triclinic FeO in P-1 was studied in r²SCAN+U+rVV10, where its net magnetization equals 0.0 μB/atom.

TiN was studied in PBEsol, where its modulus of rigidity equals 202 GPa and its E-modulus equals 497 GPa. In experiments on it, the shear modulus is 176.2 GPa and the Young's modulus is 450 GPa (298 K).

Within r2SCAN, tetragonal CsLa5Al2N2 in P4/mmm is found to have a D_calc of 5.37 g/cm³, an energy of cohesion of 4.28 eV per atom and an electronic density of states at the Fermi level N(EF) of 0.624 per eV per atom.

Within r²SCAN+rVV10, orthorhombic Na3Zn4InF12 in Pmc2_1 is found to have a net magnetization of 0.0 μB/atom.

Within the study of adsorption in BEEF-vdW (on RPBE's structures), the (100) surface of Ti3Ir2O10 in Cmmm (slab: large) is found to have a BEEF-vdW ensemble uncertainty in the O adsorption energy of 0.32 eV, a BEEF-vdW uncertainty in the adsorption energy of OOH of 0.35 eV and a BEEF-vdW ensemble spread of the difference between the O* and OOH* binding energies of 0.31 eV.

tetragonal TiTaReAg in P4/nmm was studied in r2SCAN, where its atomic volume equals 16 Å^3/atom.

Within r2SCAN, Cr5N6 in P63/mcm is found to have an E_f of -0.6 eV per atom.

Within r2SCAN, tetragonal Zr2CN in P4/mmm is found to have an E_f of -1.5 eV per atom.

orthorhombic CaO3 in Aea2 was studied in G₀W₀@r²SCAN, where its calculated QP gap at the G0W0 level equals 6.00 eV.

Within r²SCAN+rVV10, tetragonal CaY2Se4 in I-42d is found to have a net magnetization of 0.0 μB/atom.

VW4Ge3 in I4/mcm was studied in r2SCAN, where its E_f equals 0.1 eV per atom.

Within r²SCAN+rVV10, hexagonal In4Nb3O6 in P-6m2 is found to have a calculated band gap Eg of 0.0 eV.

triclinic Sr6Ti4IrNbV12O48 in P-1 (gap: G0W0, wavelength: 589, thickness: 500) was studied in r²SCAN with independent particles and G0W0's gap, where absorption reaches 1 per μm, where its photon energy at which the absorption coefficient reaches 1 μm⁻¹ equals 2.47 eV.

Within r2SCAN, trigonal Ru3Rh in P-3m1 is found to have a D_calc of 12.42 g/cm³, an E_compound − E_competing phases of 29 meV per atom, an energy of cohesion of 6.05 eV per atom and an electronic density of states at the Fermi level N(EF) of 0.90 per eV per atom.

the (001) orthorhombic YTh2GeSi4 surface in Fdd2 was studied in RPBE (remark: on the first side of (001), next to Si, Th and Y), where its dissociative adsorption barrier of gas-phase N2 (RPBE) equals 1.32 eV and its DFT-RPBE energy of side-by-side N2 dissociation products equals -1.36 eV.

rhombohedral Bi2Sb2S3 in R-3m was studied in r²SCAN+rVV10, where its atomic volume equals 28 Å^3/atom.